Computed values

A (110) slab of cubic AlAs (4.1 Å film) was studied in PBE+D3(BJ), where its surface energy equals 0.8 J/m2.
Within GGA-PBEsol, the (001) surface of TiGeO4 (P21/c) (7.4 Å film) is found to have an electron affinity of 4.8 eV.